Computed values

Experimentally, MnCo2Si (Fm-3m) has an ordered moment of 3.57 μB (Heusler, for Mn). Within LDA, Heusler MnCo2Si (space group Fm-3m) is found to have a density of states within about 0.2 eV of the Fermi energy of 0.294 states/eV per atom, a Fermi-surface average of v_F of 5.271 10⁵ m/s, a spin polarization near the Fermi level of 98.52 % and a largest on-site spin moment of 3.169 μB. InCdScO4 (space group R3m) was studied in r2SCAN, where its calculated band gap equals 1.7 eV. Within PET-OMAD-S (machine-learned potential), the (110) surface of ScInN2 (space group P4/mmm) (11.4 Å film) is found to have a surface energy of 1.0 J m-2. The (110) face of zinc-blende aluminum monophosphide (space group F-43m) (thickness t = 7.7 Å) was studied in HSE06, where its ionization energy equals 6.3 eV. Experiment gives GaSe (phase not stated) an ionisation energy of 5.4 eV. A 2D sheet of β-gallium monoselenide (space group P63/mmc) (3-layer stack) was studied in HSE06@PBE, where its ionization energy equals 5.7 eV. HfTiSi4 (space group F222) was studied in PET-OMat-S (machine-learned potential), where its volume per atom equals 15 A^3/atom. In experiments on GaN (F-43m), the band gap is 3.23 eV (cubic, 300 K). Within PBE0@PBE, zinc-blende GaN (space group F-43m) is found to have a calculated lowest direct band-gap energy E_dir of 3.648 eV. Within LDA, the (11-20) surface of In4NP2As (space group R3m) (8.2 Å film) is found to have an electron affinity of 4.5 eV.